crystal	symmetry	functional	result
Ti6Co2Pt	Immm	r2SCAN	Im ε_inter at ħω = 3 eV 21; Im ε_inter at ħω = 5 eV 9.4
Hf5CuSn3	P6_3/mcm	r2SCAN	Im ε_inter at ħω = 3 eV 14; Im ε_inter at ħω = 5 eV 12
LaRu2Sn2B	P4/mmm	r2SCAN	Im ε_inter at ħω = 3 eV 15; Im ε_inter at ħω = 5 eV 11
Pd2Se3	R-3c	r2SCAN	Im ε_inter at ħω = 0.5 eV 90; Im ε_inter at ħω = 0.75 eV 58; Im ε_inter at ħω = 1 eV 34; Im ε_inter at ħω = 1.25 eV 24; Im ε_inter at ħω = 1.5 eV 20; Im ε_inter at ħω = 2 eV 21
Pd5GaTe	P4/mmm	r2SCAN	Im ε_inter at ħω = 3 eV 9.8; Im ε_inter at ħω = 5 eV 6.1
Au5Zn4	P63/mcm	r2SCAN	Im ε_inter at ħω = 3 eV 7.4; Im ε_inter at ħω = 5 eV 3.7
Ca5AgSn4	P4/mmm	r2SCAN	Im ε_inter at ħω = 0.5 eV 43; Im ε_inter at ħω = 0.75 eV 30; Im ε_inter at ħω = 1 eV 24; Im ε_inter at ħω = 1.25 eV 22; Im ε_inter at ħω = 1.5 eV 14; Im ε_inter at ħω = 2 eV 8.3
Ag5Zn2Al5	C2/m	r2SCAN	Im ε_inter at ħω = 0.5 eV 149; Im ε_inter at ħω = 0.75 eV 108; Im ε_inter at ħω = 1 eV 69; Im ε_inter at ħω = 1.25 eV 55; Im ε_inter at ħω = 1.5 eV 40; Im ε_inter at ħω = 2 eV 25
InHfTe2	P-3m1	r²SCAN+rVV10	Im ε_inter at ħω = 3 eV 8.8; Im ε_inter at ħω = 5 eV 12
Ru2VGa	P4/mmm	r2SCAN	Im ε_inter at ħω = 0.5 eV 10; Im ε_inter at ħω = 0.75 eV 6.5; Im ε_inter at ħω = 1 eV 20; Im ε_inter at ħω = 1.25 eV 26; Im ε_inter at ħω = 1.5 eV 25; Im ε_inter at ħω = 2 eV 39
YbRhIn	Pnma	r2SCAN	Im ε_inter at ħω = 3 eV 13; Im ε_inter at ħω = 5 eV 5.2
filled skutterudite CaRu4P12	-	r2SCAN	Im ε_inter at ħω = 3 eV 16; Im ε_inter at ħω = 5 eV 16
Ca3Y3MgS8	R-3m	r2SCAN	Im ε_inter at ħω = 3 eV 0.26; Im ε_inter at ħω = 5 eV 5.0
Y8P3SeS4	R-3m	r2SCAN	Im ε_inter at ħω = 3 eV 3.5; Im ε_inter at ħω = 5 eV 6.4
Sc4RhAl3	P4/mmm	r2SCAN	Im ε_inter at ħω = 0.5 eV 25; Im ε_inter at ħω = 0.75 eV 17; Im ε_inter at ħω = 1 eV 16; Im ε_inter at ħω = 1.25 eV 21; Im ε_inter at ħω = 1.5 eV 33; Im ε_inter at ħω = 2 eV 27
BaMo6Te6	P-6	r²SCAN+rVV10	Im ε_inter at ħω = 3 eV 15; Im ε_inter at ħω = 5 eV 11
TaNb2AlB8	P6/mmm	r2SCAN	Im ε_inter at ħω = 3 eV 15; Im ε_inter at ħω = 5 eV 9.0
ScZr2As2	P4/mbm	r2SCAN	Im ε_inter at ħω = 0.5 eV 31; Im ε_inter at ħω = 0.75 eV 36; Im ε_inter at ħω = 1 eV 34; Im ε_inter at ħω = 1.25 eV 27; Im ε_inter at ħω = 1.5 eV 23; Im ε_inter at ħω = 2 eV 17
BaCaSn3	Cmce	r2SCAN	Im ε_inter at ħω = 0.5 eV 13; Im ε_inter at ħω = 0.75 eV 17; Im ε_inter at ħω = 1 eV 19; Im ε_inter at ħω = 1.25 eV 18; Im ε_inter at ħω = 1.5 eV 22; Im ε_inter at ħω = 2 eV 23
Sr3InP	C2/m	r²SCAN+rVV10	Im ε_inter at ħω = 0.5 eV 8.1; Im ε_inter at ħω = 0.75 eV 10; Im ε_inter at ħω = 1 eV 8.7; Im ε_inter at ħω = 1.25 eV 8.6; Im ε_inter at ħω = 1.5 eV 11; Im ε_inter at ħω = 2 eV 12
Sr2IrPdIn4	Amm2	r2SCAN	Im ε_inter at ħω = 3 eV 11; Im ε_inter at ħω = 5 eV 4.6
Sr4InSnN2	Amm2	r²SCAN+rVV10	Im ε_inter at ħω = 3 eV 9.6; Im ε_inter at ħω = 5 eV 4.1
LaBN	Cmcm	r2SCAN	Im ε_inter at ħω = 3 eV 5.9; Im ε_inter at ħω = 5 eV 4.8
Sr2Sc2Bi2P	I4/mmm	r²SCAN+rVV10	Im ε_inter at ħω = 3 eV 12; Im ε_inter at ħω = 5 eV 6.4
B1 LaTe	-	r²SCAN+rVV10	Im ε_inter at ħω = 0.5 eV 5.0; Im ε_inter at ħω = 0.75 eV 2.3; Im ε_inter at ħω = 1 eV 2.1; Im ε_inter at ħω = 1.25 eV 2.7; Im ε_inter at ħω = 1.5 eV 2.5; Im ε_inter at ħω = 2 eV 4.1
filled skutterudite SmFe4P12	-	r2SCAN	Im ε_inter at ħω = 3 eV 17; Im ε_inter at ħω = 5 eV 19
La2Pt4In3Si	P-4m2	r2SCAN	Im ε_inter at ħω = 0.5 eV 93; Im ε_inter at ħω = 0.75 eV 52; Im ε_inter at ħω = 1 eV 30; Im ε_inter at ħω = 1.25 eV 21; Im ε_inter at ħω = 1.5 eV 18; Im ε_inter at ħω = 2 eV 12
Nb2WAu	Cmmm	r2SCAN	Im ε_inter at ħω = 0.5 eV 56; Im ε_inter at ħω = 0.75 eV 41; Im ε_inter at ħω = 1 eV 44; Im ε_inter at ħω = 1.25 eV 42; Im ε_inter at ħω = 1.5 eV 35; Im ε_inter at ħω = 2 eV 27
TiPdIn2	P4/mmm	r2SCAN	Im ε_inter at ħω = 3 eV 17; Im ε_inter at ħω = 5 eV 8.3
CaFeCuC	P4/nmm	r2SCAN	Im ε_inter at ħω = 0.5 eV 45; Im ε_inter at ħω = 0.75 eV 75; Im ε_inter at ħω = 1 eV 33; Im ε_inter at ħω = 1.25 eV 21; Im ε_inter at ħω = 1.5 eV 13; Im ε_inter at ħω = 2 eV 13
BaMgPd2Zn2	P-3m1	r2SCAN	Im ε_inter at ħω = 3 eV 5.9; Im ε_inter at ħω = 5 eV 3.5
Y3Pt2Sn3	P-62m	r2SCAN	Im ε_inter at ħω = 3 eV 15; Im ε_inter at ħω = 5 eV 6.8